Formula & Symmetry & Method & Shear modulus (Hill average) [GPa] & Young's modulus (Hill average) [GPa] & Poisson's ratio (Hill average) & Longitudinal speed of sound in a polycrystal [km/s] & Transverse speed of sound in a polycrystal [km/s] & Elastic Debye temperature [K] \\
\hline
NbTaAs2 & Pm, monoclinic & PET-OMAD-S (machine-learned potential) & 42.12 & 115.7 & 0.373 & 4.820 & 2.167 & 269.8 \\